DFT results

- ScFe6Ge4 [R-3m]: r²SCAN (remark: not the ground state) net magnetic moment 1.43 μB/atom
- CrISe [P21/m, #11]: r2SCAN+rVV10 net magnetic moment 1.00 μB/atom
- Mn3Ga4 [R-3m], (0001) surface, 19.5 Å film: HISS net magnetic moment 1.59 μB/atom
- RuCo4Ni2 [I4mm], (100) surface, 6.3 Å film: r²SCAN (remark: doubtful: the cells may differ in a second way, such as a distortion that only some of them made, so their differences needn't come from the stated change) net magnetic moment 1.42 μB/atom
- dicobalt germanide [Pnma, #62]: r2SCAN+rVV10 net magnetic moment 0.57 μB/atom
- C4CuN6 [P42/mnm, #136]: vdW-DF-cx net magnetic moment 0.09 μB/atom
- Fe2PdMn6 [C2/m]: GGA-PBEsol (remark: not the ground state; doubtful) net magnetic moment 0.18 μB/atom
- Co5Ni2, thin (001)-oriented layer, about 11 Å thick ({210} on the underlying cubic axes): SOGGA net magnetic moment 1.41 μB/atom
- Ta2Co12AlGa [I4/mmm]: AM05 net magnetic moment 0.67 μB/atom
- Ga12Mn(001) [Im-3, #204], 11.2 Å film: GGA-PBEsol net magnetic moment 0.16 μB/atom
- Co2FeNi(11-20) [R3m, #160], 4.9 Å film: BLYP net magnetic moment 1.71 μB/atom
- FeNb8(001) [Fmmm, #69], 6.8 Å film: PBEsol+SOC net magnetic moment 0.16 μB/atom
- Fe8Ir(110) [I4/mmm, #139], 12.1 Å film: GGA-PBEsol net magnetic moment 2.28 μB/atom
- Fe2PtAu [P4/mmm]: OFR2 net magnetic moment 1.56 μB/atom
- CoIr3(100) [I4/mmm, #139], 5.6 Å film: HSE net magnetic moment 0.75 μB/atom
- VSCl [C2/m], sheet, 1 layer: HSE06+D3(BJ) net magnetic moment 0.67 μB/atom
- Cs2RuCl6 [Fm-3m], (110) surface, 14.3 Å film: HSE net magnetic moment 0.22 μB/atom
- GdPdTl(10-10) [P-62m, #189], 20.0 Å film: HISS net magnetic moment 2.47 μB/atom
- Ti2Ag3 [P4/nmm]: PBEsol+SOC net magnetic moment 0.11 μB/atom
- vanadium(III) oxyfluoride(100) [Pnma, #62], 10.5 Å film: HSE net magnetic moment 0.67 μB/atom
- CoPt(110) [I41/amd, #141], 9.2 Å film: GGA-PBEsol net magnetic moment 1.17 μB/atom
- AlCo6Fe5(001) [Immm, #71], 17.9 Å film: r²SCAN net magnetic moment 2.03 μB/atom
- VNbO4 [Cmm2], (100) surface, 6.6 Å film: GGA-PBEsol net magnetic moment 0.27 μB/atom
- Co3Fe2Pd3 [P3m1, #156]: GGA-PBEsol net magnetic moment 1.43 μB/atom
- Mn2S6Ti [C2/m, #12], isolated sheet, 2 layers: TM net magnetic moment 0.66 μB/atom
- Co3Fe2Ni2 [C2/m, #12]: TM net magnetic moment 1.67 μB/atom
- CoCu2Pt2(11-20) [R3m, #160], 6.7 Å film: GGA-PBEsol net magnetic moment 0.45 μB/atom
- Mn2NiO9Sr3 [P-3m1, #164]: GGA-PBEsol net magnetic moment 0.40 μB/atom
- Ge2MnVZr2 [P-4m2, #115]: DFT-LDA net magnetic moment 0.17 μB/atom
- NaCl-type neptunium monoantimonide: PBEsol+SOC net magnetic moment 1.74 μB/atom
- CuGaMn [P-62m, #189]: mBEEF net magnetic moment 1.25 μB/atom
- MoO8VW2(010) [Cmm2, #35], 6.8 Å film: GGA-PBEsol net magnetic moment 0.06 μB/atom